We ran transition-state theory on rev-vdW-DF2//r²SCAN+rVV10 (no better than guessing on published processes) on the initial uptake of (cyclopentadienyl)trimethoxohafnium with no inhibitor on bare TiN(100) versus amorphous SiO₂ with 4.1 OH per nm² (precursor at 10 Pa) (remark: this method missed its lab check on sticking probabilities; first steps on ideal surfaces, not a film's selectivity; one patch of a glass that a learned potential made; the slab has a lower form; this approach missed its lab check on selectivity; uptake on TiN(100) may be too high) and found that its log10 of the uptake rate on TiN(100) over that on SiO2 (150 °C) is 0.0 and its log10 of the uptake rate on TiN(100) over that on SiO2 (250 °C) is 0.3.